Computed values

## Rh2B (space group Pnnm)
PET-OMat-S (machine-learned potential) results
bulk modulus: 224 GPa

## CrGe (space group #198), ε_biax = +1.5% in the (001) plane
HSE06 results
remark: doubtful
energy relative to the unstrained cell: 1.063 meV/atom
mean in-plane stress, positive in tension: 1.112 GPa

## MgPt2In (space group P4/mmm)
PBEsol results
phonon-limited resistivity at 300 K: 4 μΩ cm

## LiScNiGe (space group F-43m), on the lattice of LiScNiSi
rVV10 results
net magnetic moment: 0.0 μB/atom

## NbSi₄Ti (space group #22)
BEEF-vdW results
formation energy: -0.5 eV/atom

## Al₃GaInSb₅ (space group #44)
r2SCAN results
lattice constant a: 4.415 Å
lattice constant b: 4.416 Å
lattice constant c: 31.20 Å
density: 4.774 g/cm³
mean distance to the nearest neighbour: 2.689 Å

## Y3LiAl2 (space group P4/mmm)
HSE06 results
shear modulus (Hill average): 35.85 GPa
Young's modulus (Hill average): 86.24 GPa
elastic constant C11: 80.84 GPa
elastic constant C12: 31.70 GPa
elastic constant C13: 35.93 GPa
elastic constant C33: 67.40 GPa

## Ge₂Pb₂STe₃ (space group #160)
r2SCAN results
volume: 30 Å³/atom

## O₄Ru (space group #121)
PET-MAD-S 1.6+D3(BJ) (machine-learned potential) results
remark: without LO-TO splitting
highest zone-center phonon frequency: 965 cm-1

## Ru₂TaW₃ (space group #65)
PBEsol+DMFT results
largest lasting moment of a d shell in the paramagnet: 0.213 μB
largest instantaneous moment of a d shell: 1.559 μB
mass enhancement of the quasiparticles: 1.155

## AuCa₈Pd₃ (space group #89)
r2SCAN results
remark: without LO-TO splitting
highest zone-center phonon frequency: 210 cm-1

## AsIn₃P₂ (space group #44)
LDA results
remark: doubtful: the gap is so narrow that the bands may be inverted
mean electron effective mass: 0.02 m_e

## Ag₂BaBr₈ (space group #97), under uniaxial strain of -1% in the [110] direction
PET-MAD-S 1.6 (machine-learned potential) results
remark: doubtful: it relaxed to a cell whose proportions differ from the given one's by over 8%
volume: 34 Å³/atom

## BrCl₄Cs₂OTa (space group #107)
PBEsol results
mean electron effective mass: 1.64 m_e

## Mg₄PdSn (space group #97)
PBEsol results
volume: 21 Å³/atom

## Pb2SiGe3 (space group Cm), at 4 GPa
r2SCAN+SOC results
density of states within about 0.2 eV of the Fermi level: 0.058 states/eV per atom

## HfPdPtSc (space group #216)
vdW-DF-cx results
density of states within about 0.2 eV of the Fermi level: 0.826 states/eV per atom
mean Fermi velocity: 4.791 10⁵ m/s

## AsBi₃Se₆ (space group #160), ε_biax = +2% in the (0001) plane
r2SCAN+D3(BJ) results
remark: without LO-TO splitting
highest zone-center phonon frequency: 197 cm-1

## YAu3P (space group I4mm)
PET-OMAD-S (machine-learned potential) results
shear modulus (Hill average): 25.96 GPa
Young's modulus (Hill average): 72.67 GPa
elastic constant C11: 154.5 GPa
elastic constant C12: 106.9 GPa
elastic constant C13: 107.6 GPa
elastic constant C33: 134.1 GPa

## AlGaLi₂Se₄ (space group #121)
PBEsol results
lowest optical phonon at the zone centre (negative if imaginary): 76.71 cm⁻¹
mean electronic relative permittivity: 5.615
long-wavelength refractive index (mean over directions): 2.370

## AgAuSe (space group #11)
DD-RSH-CAM results
calculated band gap: 2.1 eV

## MgCd4Se2Te3 (space group R3m), at 6 GPa
B3PW91 results
calculated smallest direct gap: 1.760 eV

## B₂GaN₂P (space group #119), ε_biax = -1.5% in the (110) plane
DD-r2SCANH results
calculated smallest direct gap: 1.971 eV

## CSi (space group #44), ε_biax = +1.5% in the (001) plane
r2SCAN results
energy relative to the unstrained cell: 8.004 meV/atom
mean in-plane stress, positive in tension: 7.481 GPa